{"compound": "bixbyite In2O3", "system": "yttrium-for-indium substitution, charge +1, spin 1/2, on the In site with 6 O at a mean 2.19 Å, about C2 symmetry, nucleus: In with 6 O at 2.12 to 2.23 Å, 4.96 Å from the atom with the most spin, mean of 2 alike", "method": "DFT-HSE06", "remark": "the isotropic part lacks core polarization", "A(¹¹⁵In) principal value (smallest in magnitude) [MHz]": -14.1, "principal ¹¹⁵In hyperfine coupling constant of intermediate magnitude [MHz]": -15.5, "largest-magnitude principal component of the indium-115 hyperfine interaction [MHz]": -15.7}
{"compound": "B1 MgO", "system": "interstitial boron atom, N_defect = 1e20 cm^-3, charge state +3, free-carrier scattering omitted", "method": "HSE06 (partly with r2SCAN force constants) + T-matrix and Boltzmann transport", "remark": "the same calculation in r2SCAN missed its lab check on dopants that give free carriers; the defect's scattering is probably a little low", "mean phonon-defect scattering rate τ⁻¹ at 2 THz from the force-constant perturbation VK alone [ns⁻¹]": 7.9, "mean phonon-defect scattering rate τ⁻¹ at 3 THz from the force-constant perturbation VK alone [ns⁻¹]": 40, "mean phonon-defect scattering rate τ⁻¹ at 4 THz from the force-constant perturbation VK alone [ns⁻¹]": 110, "mean phonon-defect scattering rate τ⁻¹ at 6 THz from the force-constant perturbation VK alone [ns⁻¹]": 260, "mean phonon-defect scattering rate τ⁻¹ at 8 THz from the force-constant perturbation VK alone [ns⁻¹]": 230, "mean phonon-defect scattering rate τ⁻¹ at 12 THz from the force-constant perturbation VK alone [ns⁻¹]": 290}
{"compound": "antiparallel SnS2 homobilayer with the stacking sequence AbC AcB", "system": "P = 1 GPa along the layer normal, ABC notation starting at the bottom, uppercase for anion sites", "method": "rev-vdW-DF2", "remark": "not checked against measurements", "Δφ (electrostatic potential in vacuum, above minus below) [mV]": 30.0, "interlayer C-mode frequency (rigid-layer approximation) [1/cm]": 25.1, "layer-breathing mode (LBM) frequency for rigid layers [1/cm]": 40.2, "difference in mean electrostatic potential at the atomic sites (upper layer minus lower) [mV]": 30.2}
{"compound": "monoclinic HfO2", "space_group": "P2_1/c, #14", "system": "silicon-for-hafnium substitution next to an interstitial nitrogen atom, charge +3, atom: Si with 4 O at 1.70 to 1.78 Å and 1 N at 1.87 Å, part of the defect", "method": "HSE06 ΔSCF on r2SCAN geometries", "remark": "such values missed their lab check; the frozen core may make Si's shifts 10 to 20% too large", "Si 2p core-level shift with respect to Si_Hf in the 0 charge state [eV]": 1.02}